Simulation summary

- La4SnP (P4/mmm): r2SCAN phonon-limited resistivity at 300 K 48.1 μΩ cm
- Zr2RuZn (P4/mmm): PBEsol phonon-limited resistivity at 300 K 29.8 μΩ cm
- tetragonal intermetallic Au2AgIn (I4/mmm, no. 139): PBEsol phonon-limited resistivity at 300 K 7.8 μΩ cm
- tetragonal intermetallic Sc2Zr2Au (I4/mmm, no. 139): r2SCAN phonon-limited resistivity at 300 K 88.5 μΩ cm